{"compound": "clean Si(111)-2×2 with adatoms", "system": "band of the antisymmetric Sn-H stretch of SnH3 bonded to Si (2 modes per cell) at the reacting site after the step SnH4(g) → SnH3* + H* (at an adatom and the nearest rest atom (bare Si and bare Si)), cell area 1.5 nm²", "method": "GGA-PBEsol", "remark": "not checked against measurements; the product may have lower forms; rough, from few k-points", "IIR per cell (in-plane, x + y) [km/mol]": 510}
{"compound": "(101) facet of SiO2 (α-cristobalite) terminated by NH2 at an areal density of 4.9 nm⁻²", "system": "band of the symmetric N-H stretch of weakly hydrogen-bonded NH2 bonded to Si (the higher in wavenumber of 2 such; 4 modes per cell), cell area 1.6 nm²", "method": "GGA-PBEsol", "remark": "not checked against measurements; one of several forms of this termination; rough, from few k-points", "IIR per cell (in-plane, x + y) [km/mol]": 1400}
{"compound": "β-Si3N4(0001) with 6.0 NH2/nm² and 6.0 NH/nm²", "system": "band of the symmetric C-H stretch of CH3 bonded to C (mixed with the antisymmetric C-H stretch of CH3 bonded to O; 2 modes per cell) at the reacting site after the step N-H* + Hf(MeCp)2Me(OMe) → N-Hf(MeCp)2(OMe)* + CH4, cell area 1.5 nm²", "method": "rev-vdW-DF2", "remark": "not checked against measurements; the product may have lower forms", "infrared intensity per cell for polarization perpendicular to the surface [km/mol]": 22}